At the r2SCAN+rVV10 level, a Pca2_1 ZrO$_2$ (001) slab in vacuum (5 cation layers) (bulk P ∥ c, clean slab, +/− faces set by P as cut) (remark: not checked against measurements; the film left that phase as it relaxed, and what it became depends on the search) shows a surface excess energy per unit area relative to the parent crystal, averaged over both sides of 2.086 J/m², an E − E(bulk monoclinic P21/c) of 730.0 meV per cation and a vacuum level offset ΔE$_{vac}$ (positive polar face minus negative polar face) of -0.24 eV.

At the r2SCAN on r2SCAN+rVV10 geometries level, a slab model of the antipolar orthorhombic Pbca Hf$_{0.5}$Zr$_{0.5}$O$_2$ (201) surface (free-standing, 3 cation layers) (indexing cell: 10.0 × 5.2 × 5.1 Å, cation order: alternating Hf/Zr planes, adsorbates: none) (remark: not checked against measurements; the film left that phase as it relaxed, and what it became depends on the search) shows a surface excess energy per unit area relative to the parent crystal, averaged over both sides of 1.460 J/m², an E − E(bulk monoclinic P21/c) of 1174.2 meV per cation and a magnitude of the vacuum-level offset between the two faces of 0.04 eV.

At the r2SCAN on r2SCAN+rVV10 geometries level, a free-standing (101) film of 8 cation layers cut from polar orthorhombic (Pca21) HfO2 (polar axis c, with 1 NH3 taken up on each face per 36 Å² cell) (remark: not checked against measurements; includes the effect of the field from its faces' net charge; it may have no barrier to the lower form; only metastable) shows a surface excess energy per unit area relative to the parent crystal and gaseous NH$_3$ at 0 K, averaged over both sides of 1.325 J/m², a total energy referenced to the bulk monoclinic (P21/c) crystal and isolated NH$_3$ molecules at T = 0 K of 438.0 meV per cation and an average adsorption energy E$_{ads}$ per NH$_3$ molecule, referenced to the clean slab (negative if favourable) of -1.756 eV.